DFT results

We ran hybrid DFT (HSE06) on CuGe2P3 (space group No. 44) (remark: doubtful) and found that its calculated electronic band gap is 0.33 eV. As measured, CuGe2P3 (phase not stated) has a band gap of 0.9 eV (298 K).
When the (010) surface of La2PtCuGe4 (space group Amm2) (10.9 Å film) is calculated with r2SCAN+SOC, the calculated electronic band gap is 0.00 eV.
When Fe2Co (space group No. 187) is calculated with HSEsol, the calculated electronic band gap is 0.00 eV.
We ran hybrid DFT (HSE06) on a (0 0 1)-oriented stannous sulfide surface (space group No. 129) (23.0 Å film) and found that its calculated electronic band gap is 1.03 eV. As measured, bulk SnS (orthorhombic, Pnma) has a band gap of 1.1 eV (approximate).